DFT results

PBE0-D3(BJ)//ωB97X-D3(BJ) predicts that the gas-phase dissociative electron attachment e⁻ + Y(NHMe)3 → Y(NHMe)2⁻ + NHMe (remark: not checked against measurements) has a thermochemical threshold energy at 0 K of 2.96 eV.

r2SCAN predicts that α-Ga2O3 (R-3c) containing 1.3×10²¹ cm⁻³ substitutional Ti on Ga sites (3.12% site fraction) (periodic array of neutral dopants, undoped r2SCAN lattice, site symmetry 1, no SOC) (remark: not checked against measurements; another form is close in energy, and other methods may prefer it; dopant states pin the Fermi level, so the carrier count is an estimate) has a Fermi level above the conduction band edge of 0.158 eV.

rev-vdW-DF2 predicts that a 5-atom Re cluster on Si(111), with one CH3 on each top Si atom (lowest form found, unreacted with the surface) (remark: the same calculation in r2SCAN+rVV10 missed its lab check; may include a change of the surface itself; rests on an intact structure that is metastable against reacting with the surface) has an energy to detach one atom as an isolated adatom of 4.97 eV.

RPBE predicts that the isolated Ta adatom on Pd(111) at an A step (square microfacet) (remark: the adatom is metastable, as it's lower once it enters or rearranges the surface; the slab's magnetism may be an artefact) has an energy at the step's foot relative to the terrace of -1.446 eV.

HSE06 + one-dimensional multiphonon theory gives Cu_Si in sinoite (Si2N2O) (total magnetic moment 4 μB for q = +1 and 3 μB for q = 0) (remark: such values missed their lab check badly, and real capture can be far faster) a direct multiphonon capture cross-section at 300 K (hole capture at charge 0) of 1.6e-15 cm², a direct multiphonon capture cross-section at 150 K (hole capture at charge 0) of 2.5e-15 cm², a direct multiphonon capture cross-section at 450 K (hole capture at charge 0) of 1.2e-15 cm², a direct multiphonon capture coefficient at 300 K (hole capture at charge 0) of 1.3e-08 cm³/s and an activation energy of the capture cross-section near 300 K (hole capture at charge 0) of -0.02 eV.

r2SCAN predicts that an O atom (bonded to 1 Ga and 3 Zn; 3.21 Å from the defect) at an O vacancy (charge +2; the missing O was bonded to 4 Zn; nearest metals Zn at 2.0 Å, Zn at 2.2 Å, Zn at 2.6 Å, Zn at 2.9 Å and Zn at 3.3 Å) in Ga-Zn-O in the amorphous phase (Ga:Zn at. ratio 1:5) (remark: such values missed their lab check; a learned potential made the glass) has a quadrupole coupling C_Q of ¹⁷O of -3.89 MHz and a field-gradient asymmetry η of 0.75.

r²SCAN+rVV10 gives the reaction O-GaEt2* + N2H4 → O-GaEt(NHNH2)* + C2H6 (co-reactant's ligand exchange; following O-H* + GaEt3 → O-GaEt2* + C2H6; the grafted Ga is bonded to one O and one OH of the surface) on hydroxylated α-cristobalite SiO2(101) (single silanols, 4.9 OH/nm²) (in-plane supercell area of 1.63 nm²) a change in the cell's outward dipole (after the step, with any gaseous product gone, from the surface before the step) of 0.25 e Å.

r2SCAN predicts that a nearest-neighbor Cl_Te–Ag_Cd pair in zincblende CdTe (F-43m, No. 216) (charge 0, C3v symmetry, atom: the defect's Cl, with 3 Cd as neighbours) has an on-site force constant (stiffest axis, with all other atoms held) of 2.34 eV/Å², an on-site force constant (middle axis, with all other atoms held) of 2.28 eV/Å² and an on-site force constant (softest axis, with all other atoms held) of 1.12 eV/Å².

PBE0-D3(BJ)//ωB97X-D3(BJ) predicts that the gas-phase dissociative ionization e⁻ + SeMe(OSiMe3) → SeMe⁺ + OSiMe3 + 2 e⁻ (remark: not checked against measurements) has a thermochemical threshold energy at 0 K of 11.50 eV.

RPBE on rescaled r²SCAN geometries gives cleavage fracture on a (111) plane decorated with P_Ir substitutional defects in cubic Ir (Fm-3m, No. 225) (P coverage 3.91 atoms nm⁻² or 1 per 4 primitive 1×1 cells, no net cell charge, cleavage through a 2.22 Å interlayer gap) (remark: not checked against measurements) a relaxed work of separation (both faces together) of 3.37 J/m².

PBE0-D3(BJ)//ωB97X-D3(BJ) gives the ligand redistribution WHF5(g) + AlH3(g) → WH2F4(g) + AlH2F(g) (remark: not checked against measurements) a reaction enthalpy at 298 K of -97.3 kJ/mol.

r2SCAN gives an O atom (bonded to 1 Ga and 2 Zn; 2.90 Å from the defect) at an O vacancy holding one H (charge +1; as H on metal; the missing O was bonded to 1 In and 2 Ga; nearest metals Ga at 1.8 Å, Ga at 1.9 Å, In at 2.4 Å, Ga at 3.2 Å and Ga at 3.5 Å) in a-In–Ga–Zn–O with cation ratio In:Ga:Zn = 1:4:1 (remark: not checked against measurements; a learned potential made the glass; without the cell's charged background, about 0.2 eV higher per unit of positive charge; with the core hole its sign may differ) an initial-state O 1s binding-energy shift (relative to its element's mean in the defect-free film) of -0.52 eV and an initial-state O 1s binding-energy shift (relative to the same atom without the defect) of 0.16 eV.

r²SCAN ΔSCF on r²SCAN+rVV10 geometries predicts that a C atom (in C6H17HfN2O; bonded to 3 H and C; one of 2 alike) of the adsorbed product of the step O-Hf(NEtMe)3* + H2O → O-Hf(NEtMe)2(OH)* + HNEtMe (earlier: Hf(NEtMe)4 binds at O-H and loses NEtMe as HNEtMe) on hydroxylated (001) surface of monoclinic ZrO2 with 7.5 bridging OH groups per nm² (θ = 0.93 nm⁻²) (remark: not checked against measurements; the product may have lower forms) has a core-level C 1s binding-energy shift (relative to C bonded to 3 H and C in gaseous Hf(NEtMe)4) of -0.65 eV, an initial-state part of the C 1s shift (relative to C bonded to 3 H and C in gaseous Hf(NEtMe)4) of 0.34 eV and a final-state (screening) part of the C 1s shift (relative to C bonded to 3 H and C in gaseous Hf(NEtMe)4) of -0.99 eV.

PBEsol (partly with r²SCAN force constants) + T-matrix gives P_B in cubic BN (F-43m, No. 216) (charge-neutral) (remark: not checked against measurements; from a small supercell, whose images affect the defect strongly) a lowest resonant phonon-scattering frequency (sharp or broad, from the scattering phase shifts) of 8.0 THz.

HSE06 on r²SCAN geometries predicts that an O atom (bonded to 4 Zn at 1.93 to 2.04 Å) in In-Zn-O in the amorphous phase (In:Zn at. ratio 1:3) (no defects, quench #5) (remark: such values missed their lab check; a learned potential made the glass) has a quadrupole coupling C_Q of ¹⁷O of -1.91 MHz.

r2SCAN gives an O atom (bonded to 3 Ga; 3.74 Å from the defect) at interstitial H (charge -1; as H on metal; nearest metals Ga at 1.6 Å, Ga at 2.7 Å, Ga at 3.2 Å, Ga at 3.2 Å and Zn at 3.4 Å) in Ga-Zn-O in the amorphous phase (Ga:Zn at. ratio 5:1) (remark: such values missed their lab check; a learned potential made the glass; usually not the lowest form at this charge; includes a lasting rearrangement of the glass) a quadrupole coupling C_Q of ¹⁷O of 5.27 MHz and a field-gradient asymmetry η of 0.30.